DFT results

Formula, Case, Functional, Se 4p character of the excess-electron orbital in the relaxed anion [%], O 2p character of the excess-electron orbital in the relaxed anion [%], Excess-electron orbital RMS radius (optimised anion) [angstrom]
gaseous Se(OEt), name: ethoxoselenium, ωB97M-V//ωB97X-D3(BJ), 85, 12, 1.6